First-principles data

When Ba2Ca2Bi2Se (space group I4/mmm) is calculated with HSE06 + SOC, the intrinsic carrier conc. (T = 300 K) is 9.2e+14 cm^-3, the intrinsic carrier conc. (T = 600 K) is 2.7e+17 cm^-3 and the intrinsic carrier conc. (T = 900 K) is 2.4e+18 cm^-3.